Mn3LiCsO6 (C2); SevenNet-0+D3(BJ) (machine-learned potential) (remark: without LO-TO splitting); maximum zone-center phonon frequency (no LO-TO splitting): 561 cm⁻¹